DFT results

Q: What does r2SCAN+rVV10 give for the (001) surface plane of MnTa$_2$W (Pmma) (8.8 Å film)?
A: The electronic density of states near the Fermi level (within about 0.2 eV) is 0.690 states/eV per atom.

Task: estimate the optPBE-vdW result for TiBr<sub>2</sub>I (Ama2) (remark: doubtful).
Answer: spin polarization near E$_F$ 21.06 %